DFT results

Compound  Symmetry  System  Functional  Result
AgGaTe2 (silver gallium telluride)  I-42d  -1% uniaxial deformation along [110]  r²SCAN  electron effective mass 0.08 m_e
Cu2ZnHfS4  I-4  -  r2SCAN-L  electron effective mass 0.61 m_e
RbAuTeSe2  C2/c  -  HSE  calculated band gap 1.19 eV
AgCu5Sn2  Pmm2  -  HSE  density of states within about 0.2 eV of the Fermi level 0.197 states/eV per atom